{"compound": "Ba3Bi4O12", "space_group": "Im-3, cubic", "system": "neutral oxygen self-interstitial (O(i)), 38-atom cell, chemical potentials of the pure elements", "method": "PBEsol", "formation energy [eV]": 1.03}
{"compound": "Fe7CoB4", "space_group": "Amm2, orthorhombic", "system": "manganese substituting for iron (Mn(Fe)) (site 2 of 5), 1 in every 21 substituted", "method": "PET-OMat-S (machine-learned potential)", "substitution energy [eV]": -0.02}
{"compound": "Fe4PdNi7", "space_group": "P-1, triclinic", "system": "neutral iron-site vacancy (V(Fe)) (next to 3 Fe and 9 Ni), simulation box of 24 atoms", "method": "PBEsol", "density of states within about 0.4 eV of the Fermi level [states/eV per atom]": 1.030, "spin polarisation near the Fermi level [%]": -54.37, "net spin moment of the cell [μB]": 28.43, "largest spin moment on one atom [μB]": 2.813}
{"compound": "InSe3", "space_group": "P1, triclinic", "system": "nanosheet, 2 layers thick", "method": "r²SCAN+D3(BJ)-ATM", "remark": "doubtful", "electron affinity [eV]": 4.09}
{"compound": "Mo3Al8", "space_group": "C2/m", "system": "(100) surface, 9.0 Å film", "method": "HSEsol", "remark": "doubtful: it includes the strain energy of another functional's geometry", "surface energy [J/m²]": 2.68}
{"compound": "NdPtIn", "space_group": "P-62m, hexagonal", "method": "r²SCAN", "density of states within about 0.2 eV of the Fermi level [states/eV per atom]": 0.786, "spin polarisation near the Fermi level [%]": 20.13, "largest spin moment on one atom [μB]": 3.226}
{"compound": "ScAg8Zn2", "space_group": "C2/m", "system": "(110) surface, 4.0 Å film", "method": "HSE06", "remark": "doubtful: it includes the strain energy of another functional's geometry", "surface energy [J/m²]": 1.06}
{"compound": "ScInS3", "space_group": "P21/m", "system": "sheet, 1 layer", "method": "rVV10", "computed band gap [eV]": 1.70}
{"compound": "Ru2TaNbC3", "space_group": "P-1", "method": "HSE06", "density of states within about 0.4 eV of the Fermi level [states/eV per atom]": 0.273, "energy of mixing from Ru2Ta2C3 and Ru2Nb2C3 in the C2/m structure [meV/atom]": -0.716}
{"compound": "Gd7RuI12", "space_group": "R-3", "method": "TASK", "remark": "doubtful: the cells may be in different spin or electronic states, so their differences needn't come from the stated change", "computed widest gap near the Fermi level [eV]": 0.628, "computed gap between filled and empty levels [eV]": 0.000}
{"compound": "TiCo2Ni3Al4", "space_group": "P4mm, tetragonal", "system": "zinc substituting for aluminum (Zn(Al)) (site 2 of 4), 12.5% Zn-doped", "method": "PBEsol", "density of states within about 0.4 eV of the Fermi level [states/eV per atom]": 0.640, "spin polarisation near the Fermi level [%]": 3.82, "net spin moment of the cell [μB]": 0.779, "largest spin moment on one atom [μB]": 0.251}
{"compound": "YHBrI", "space_group": "P-6m2, hexagonal", "system": "neutral bromine-site vacancy (V(Br)), simulation box of 32 atoms", "method": "rev-vdW-DF2", "net spin moment of the cell [μB]": 1, "largest spin moment on one atom [μB]": 0.146}
{"compound": "Ag3Br4Cl", "space_group": "Cm, monoclinic", "method": "TM", "remark": "doubtful: it includes the strain energy of another functional's geometry", "energy of mixing from Ag3Cl5 and Ag3Br5 in the C2/m structure [meV/atom]": 0.787}
{"compound": "stibnite Sb2S3", "space_group": "Pnma", "system": "sheet, 1 layer", "method": "MACE-MPA-0+D3(BJ) (machine-learned potential)", "cleavage energy [J/m²]": 0.55}
{"compound": "Rh2Sn", "space_group": "Pnma", "system": "(110) surface, 6.7 Å film", "method": "HSE12", "remark": "doubtful: it includes the strain energy of another functional's geometry", "surface energy [J/m²]": 1.81}
{"compound": "WReS4", "space_group": "Pmmn, orthorhombic", "system": "nanosheet, 2 layers thick", "method": "vdW-DF3-opt2", "computed band gap [eV]": 0.00}
{"compound": "Ta5W4Zn (101) surface", "space_group": "P4/mmm, tetragonal", "system": "thickness t = 12.7 Å", "method": "r²SCAN", "work function [eV]": 3.93}
{"compound": "SrRh2SiAs (100) surface", "space_group": "I4mm, tetragonal", "system": "thickness t = 8.2 Å", "method": "r²SCAN+D3(BJ)", "density of states within about 0.2 eV of the Fermi level [states/eV per atom]": 0.538}
{"compound": "ScCo4Al", "space_group": "F-43m", "system": "Ni substituting for Co, 1 in 16", "method": "PBEsol", "lattice constant a [Å]": 6.650, "mean distance from the doped site to its 6 nearest neighbours [Å]": 2.369, "change in volume per atom [%]": 0.065}
{"compound": "TiPd2Zn", "space_group": "I4/mmm, tetragonal", "system": "vanadium substituting for titanium, 1 in every 8 substituted", "method": "r²SCAN+rVV10", "substitution energy [eV]": 0.89}
{"compound": "HfTiFeIr", "space_group": "F-43m", "system": "neutral Hf-on-Ir antisite, 32-atom cell", "method": "PBEsol", "density of states within about 0.4 eV of the Fermi level [states/eV per atom]": 0.728, "spin polarisation near the Fermi level [%]": 25.61, "net spin moment of the cell [μB]": 5.101, "largest spin moment on one atom [μB]": 1.224}
{"compound": "Ir3Al4", "space_group": "R-3m, rhombohedral", "method": "r²SCAN", "lattice constant a [Å]": 4.213, "lattice constant c [Å]": 20.22, "density [g/cm³]": 10.97, "mean distance to the nearest neighbour [Å]": 2.515, "shortest distance between two atoms [Å]": 2.492}
{"compound": "TiV5Mn4", "space_group": "P4/mmm", "system": "(110) surface, 8.1 Å film", "method": "PBEsol", "work function [eV]": 4.67}
{"compound": "cubic Laves phase TaCo2", "system": "iridium substituting for cobalt (Ir(Co)), 1 in every 16 substituted", "method": "MS-PBEl", "remark": "doubtful: it includes the strain energy of another functional's geometry", "substitution energy [eV]": -0.47}